r2SCAN+rVV10 run on Th₂LaON₃ (Pnma, #62) finished: shear modulus μ = 56 GPa, elastic modulus = 147 GPa
r²SCAN run on KAcO (potassium actinium oxide) (P4/nmm, #129) finished: maximum local magnetic moment = 0.03 μ_B
HSE06 run on cubic spinel Ge₃N₄ finished: calculated min. direct gap = 3.47 eV
r²SCAN run on Cd₃GeTe₄ (P4̄3m, #215) finished: atomic volume = 36.1 Å³/atom